We ran ωB97X-D3(BJ) on gaseous Se(iPr)Cl (name: chloro(isopropyl)selenium) and found that its Se-C distance (center to ligand) is 1.951 Å, its Se-Cl distance is 2.160 Å and its C-Se-Cl angle is 98 degrees. When gaseous Se(CF3)Cl⁺ (doublet, cation of: chloro(trifluoromethyl)selenium) is calculated with ωB97X-D3(BJ), the Se-C distance is 2.059 Å, the Se-Cl distance is 2.051 Å and the C-Se-Cl angle is 98 degrees. When gaseous SePhCl is calculated with PBE0-D3(BJ), the Se-C distance (centre to ligand) is 1.902 Å, the Se-Cl distance (centre to ligand) is 2.178 Å, the intrinsic atomic orbital charge on the central Se is 0.28 e and the Bader charge on the central Se is 0.43 e. We ran PBE0-D3(BJ) on gaseous SeMe(OtBu) and found that its Se-C distance (centre to ligand) is 1.934 Å, its Se-O distance (centre to ligand) is 1.798 Å, its intrinsic atomic orbital charge on the central Se is 0.41 e and its Bader charge on the central Se is 0.57 e. We ran ωB97X-D3(BJ) on gaseous SeMe(SH)⁺ (doublet, cation of: methyl(sulfanyl)selenium) and found that its Se-C distance is 1.931 Å, its Se-S distance is 2.115 Å and its C-Se-S angle is 97 degrees. When gaseous SeMe(NiPr2) is calculated with PBE0-D3(BJ), the Se-C distance (centre to ligand) is 1.942 Å, the Se-N distance (centre to ligand) is 1.840 Å, the intrinsic atomic orbital charge on the central Se is 0.28 e and the Bader charge on the central Se is 0.45 e. We ran ωB97X-D3(BJ) on gaseous SeMe(NCO)⁻ (doublet, anion of: (isocyanato)(methyl)selenium) and found that its Se-C distance (center to ligand) is 1.939 Å, its Se-N distance is 2.607 Å and its C-Se-N angle is 80 degrees. We ran ωB97X-D3(BJ) on gaseous Se(iPr)Cl⁻ (doublet, anion of: chloro(isopropyl)selenium) and found that its Se-C distance (center to ligand) is 1.957 Å, its Se-Cl distance is 2.853 Å and its C-Se-Cl angle is 89 degrees.